Computed values

- amorphous TeO$_2$ network, reaction Te-O + H2O → Te-OH + H-O of one molecule with one Te-O bond, at the saddle point for breaking a typical 2.02 Å bond between the Te under attack (4 O neighbors) and the leaving O (2 Te neighbors, bond angle 119°): r2SCAN+rVV10 (remark: a learned potential made the glass; the attacked bond doesn't fully break) QTAIM charge of the attacked Te center 2.36 e, AIM charge on the departing oxygen atom -1.24 e, q$_{Bader}$(O of the molecule) -1.30 e, net Bader charge on the transferring H 0.63 e